DFT results

crystal	space group	system	functional	N(E) within ~0.4 eV of EF [states/eV per atom]
TiHfCN	R3m	neutral N vacancy, 28-atom cell	MS2	0.271
ZrN	P63/mmc	-	LDA	0.258